DFT results

| crystal | system | theory | remark | E_seg relative to a substitutional site in bulk CuAl2 (negative if bound) [eV] |
|---|---|---|---|---|
| manganese substituted for aluminum at the (101)[010] symmetrical tilt grain boundary in theta-CuAl2 | substituting for Al 3.5 Å from the boundary plane, one solute atom per 0.92 nm² | r2SCAN | not checked against measurements; a lower structure of the clean boundary exists | 0.04 |